Simulation summary

formula; symmetry; case; measured; functional; remark; ionization potential [eV]
CaF2; Pmc21; (010) surface, 16.7 Å film; CaF2 (Fm-3m): ionisation energy = 11.96 eV (printed as work function, counted from valence band top); vdW-DF-cx; -; 7.94
WSSe; P-3m1, trigonal; atomically thin sheet, 1 layer; -; r2SCAN+rVV10; doubtful; 5.27
Cd2Hg3Se2Te3; Cm; (010) surface, 6.9 Å film; -; PBE+D4; -; 5.12
GeSb2Te4; R3m, rhombohedral; atomically thin sheet, 1 layer; -; optB88-vdW; doubtful; 5.24
MgPbSSe; R3m; (11-20) surface, 8.1 Å film; -; PBE; -; 5.17
Li4AlTaO6; Amm2; (010) surface, 15.5 Å film; -; HSE06@PBE; -; 6.37
In5GaTe2Se4; Cm, monoclinic; atomically thin sheet, 1 layer; -; HSE06@PBE; doubtful; 5.98
zinc-blende SiGe; -; (110) slab, 15.7 Å film, hydrogen-capped; -; r²SCAN; -; 4.54
NaNbO2; P63/mmc; (11-20) surface, 7.4 Å film; -; PBE; -; 2.60
K2RhF6; -; film with its surfaces parallel to the (10-10) planes, about 10 Å thick, with Rb for the outermost K; -; r²SCAN; -; 5.30
PbCd4S5; C2/m, monoclinic; (010) slab, 7.8 Å film; -; LAK; -; 5.28
In2GaP2As; Imm2, orthorhombic; (010) slab, 18.4 Å film; -; HSE06@PBE; -; 5.34
Al3As2Sb; Imm2, orthorhombic; (010) slab, 12.5 Å film; -; PBE; -; 4.85
HfPtS4; C2/m, monoclinic; atomically thin sheet, 2 layers; -; rev-vdW-DF2; -; 6.31
MgCl2; Pmma; sheet, 2 layers; -; LDA; -; 7.87
BiSb; R3m; (11-20) surface, 6.7 Å film; -; LAK; -; 4.49
W2SeTe3; C2/m, monoclinic; atomically thin sheet, 2 layers; -; rev-vdW-DF2; -; 5.06
Al2NP; R3m, rhombohedral; (11-20) slab, 5.2 Å film; -; PBEsol; -; 5.22
anti-K2NiF4-type Ca4P2O; -; (100) slab, 11.3 Å film; -; PBEsol; -; 2.93
SnGe; P63mc, hexagonal; (10-10) slab, 11.2 Å film, hydrogen-capped; -; PBEsol; -; 4.36
rock-salt NaBr; Fm-3m, cubic; (001) slab, 11.9 Å film; -; HSE06@PBE; -; 7.23
GaAlN2; -; (11-20) film, about 8 Å thick; -; HSE06@PBE; -; 6.59
InGaAlN3; P21, monoclinic; (100) slab, 9.8 Å film; -; PBEsol+D3; -; 5.49
zinc-blende ScN; F-43m, cubic; (110) slab, 8.6 Å film; -; PBEsol; -; 3.59